crystal; symmetry; system; functional; result
orthorhombic MgSiN2; Pna21; Mg-on-Si antisite defect; r2SCAN with HSE06 band edges; "transition level ε(-1/-2) measured from the VBM 2.11 eV; transition level ε(-1/-2) measured down from the CBM 3.42 eV"
cubic ordered Cd0.25Zn0.75Te; P-43m; neutral Cd-site vacancy, under cadmium-rich conditions; r2SCAN+rVV10; formation energy 2.53 eV
tetragonal Ba6Fe8S15; I4/m; (100) face, top layer a half layer of Ba, then 2 S, from the bulk band edges; DFT-r2SCAN; conduction band minimum below the vacuum level 3.86 eV
CdTe1−xSex (x = 0.514); F-43m; configurationally random alloy; DFT-HSE06; calculated band gap 1.42 eV